formula	system	theory	remark	result
amorphous phase of In-Ga-Zn-O with 2:1:3 cation stoichiometry	O atom (neighbours Zn at 2.02 Å (which has 4 O), Zn at 2.04 Å (4 O), In at 2.12 Å (5 O), Zn at 2.21 Å (5 O); 2.69 Å from the defect) at an O vacancy (charge +2; the missing O was bonded to 2 In and 1 Zn; nearest metals Zn at 2.1 Å, In at 2.2 Å, In at 2.3 Å, In at 3.3 Å and Zn at 3.5 Å), convolved with a 1 eV broadening function, energies calibrated on the observed peak of ZnO	r2SCAN with half a core hole	not checked against measurements; a learned potential made the glass	peak absorption cross section at the oxygen K edge (1st peak out of 2) 1.16 Mb; O K-edge XAS peak cross-section (peak 2 of 2) 0.71 Mb
aqueous cleavage of the Si-H bond of SiH2(NH2)-H (a cluster model of hydrogen-rich nitride or polysilazane) by water	pure water, 3 explicit water molecules added, via the associative pathway	ωB97M-V/SMD//B3LYP-D4	this method missed its lab check; probably overstates the barrier, as another protonated group would leave first	gas-phase electronic component of the free-energy barrier at 25 °C 131.4 kJ/mol; implicit solvation contribution to the free energy barrier at 25 °C -25.2 kJ/mol; ZPE contribution to ΔG‡ at 25 °C -8.5 kJ/mol; thermal enthalpy contribution to the Gibbs free energy of activation at 25 °C -4.5 kJ/mol; −TΔS contribution to ΔG‡ at 25 °C 9.5 kJ/mol
gas-phase ligand exchange between MoOF4 and SiH2I2 to form MoOF3I and SiH2FI	-	PW6B95-D3(BJ)//ωB97X-D3(BJ)	not checked against measurements	ΔHr(T = 298 K) -35.5 kJ/mol
alpha-aluminium oxide	nearest-neighbor Y_Al–V_O pair, net spin moment: 1 μB for charge +1, 0 μB for charge 0	HSE06	such energies were too low in their lab check	vertical luminescence energy for conduction-band electron capture, initial defect charge +1 2.39 eV; vertical absorption energy for exciting an electron from the defect at charge 0 to the conduction band 5.27 eV; photon energy of vertical emission on hole capture at charge 0, if radiative 2.84 eV; vertical absorption energy for exciting a valence band electron to the defect at charge +1 5.73 eV
In interstitial in a-LaAlO3	Fermi level at the middle of the band gap	r2SCAN	not checked against measurements; a learned potential made the glass	equilibrium charge state 3 e
borosilicate glass (BSG) with 4 B atoms per 15 Si atoms (Si30B8O72 cell)	reaction Si-O + HCl → Si-Cl + H-O of one molecule with one Si-O bond, attack at the Si of one SiO4 unit, 1.62 Å bond taken as typical, leaving O shared by 2 Si with a bridging angle of 130°	transition-state theory on r2SCAN+rVV10	not checked against measurements; the glass is a bond-switching model; the highest of 2 saddles; rough, as the saddle's unstable mode wasn't resolved; no tunnelling or back reaction	log₁₀ A (pre-exponential factor A in s⁻¹, with zero-point correction, 25 °C) 10.9; log10 of the rate constant in s⁻¹ from the pre-reaction complex at 400 °C 4.7; common logarithm of the rate per bond in s⁻¹ at sorption equilibrium with 1 bar of gas at 400 °C -7.5; log₁₀ A (pre-exponential factor A in s⁻¹, with zero-point correction, 400 °C) 11.4; log10 of the rate constant in s⁻¹ from the pre-reaction complex at 900 °C 7.7; common logarithm of the rate per bond in s⁻¹ at sorption equilibrium with 1 bar of gas at 900 °C -2.2
monoclinic hafnium dioxide	nearest-neighbor Nb_Hf–S_O pair, charge -1, spin 1, on the O site with 3 Hf at a mean 2.08 Å, about C1 symmetry, nucleus: Hf with 7 O at 2.05 to 2.26 Å, 3.31 Å from the atom with the most spin	HSE06	-	Voronoi spin population of the atom 0.009 electrons; atomic d spin population ρd (PAW sphere) 0.008 electrons
GeS2 glass	one CH4 molecule, at the bottleneck of one simulation cell, centered 2.28 Å from the nearest atom of the unperturbed glass, shortest guest–host contact H···S 2.67 Å	PBE0-D3(BJ) on r2SCAN+rVV10 geometries	not checked against measurements; a learned potential made the glass; what the saddle joins is unconfirmed; the barrier is only a lower bound for its path; one of the path's saddles is unconfirmed, so the barrier may be too low	permeation barrier (highest point on the lowest-barrier path through the glass, relative to the free gas) 0.77 eV; Ea for diffusion (highest transition state on the easiest route through the glass vs. the most stable site) 1.09 eV
amorphous phase of In-Ga-Zn-O with 3:1:1 cation stoichiometry	13 O atoms (those within 4 Å of the defect) at an O vacancy holding one H (charge +1; as H on metal; the missing O was bonded to 4 In; nearest metals In at 2.1 Å, In at 2.2 Å, In at 2.6 Å, In at 2.6 Å and In at 3.7 Å)	r2SCAN	not checked against measurements; a learned potential made the glass; without the cell's charged background, about 0.2 eV higher per unit of positive charge	average defect-induced change in the initial-state O 1s binding energy of the same atoms 0.12 eV
4H-carborundum	nearest-neighbor O_C–Sc_Si pair, hk configuration, C(h) and Si(k) sites, total magnetic moment 0 μ_B for q = +1 and 1 μ_B for q = 0	DD-r2SCAN	such values missed their lab check	lattice relaxation energy in charge state +1, starting from the relaxed structure of charge state 0 1.16 eV; Huang-Rhys parameter for charge state +1, from the relaxed geometry of charge state 0 25; effective phonon energy at charge +1, +1/0 configuration coordinate 44 meV; effective phonon energy at charge 0, +1/0 configuration coordinate 40 meV; free-to-bound emission linewidth at 0 K (hole capture in charge state 0) 0.44 eV
Y interstitial in a-Ru50Ti50	inserted into the largest voids, then relaxed, average over sites	PBEsol on r2SCAN geometries	not checked against measurements; a learned potential made the glass; the glass settled further at some sites	E_sol (ref. bulk Y) 0.20 eV; transition-state solution energy for the easiest hop, relative to bulk yttrium 1.87 eV
bare β-Ga2O3 (010) surface	Si atom (in Cl2HSi; bonded to H and 2 Cl, and to O of the surface) of reacted SiHCl3 (split into Cl2HSi (on Ga and O) and Cl (on Ga)), adsorption density 0.73 nm⁻²	r2SCAN+rVV10	the surface is metastable, as it has a lower form; other products may be lower	silicon–hydrogen bond length 1.47 Å; smallest bonded Si–Cl distance 2.03 Å; largest bond length d(Si–Cl) 2.11 Å; adsorbate–substrate bond distance d(Si–O) 1.61 Å; Δz above the uppermost heavy atom of the adsorbate-free surface 1.8 Å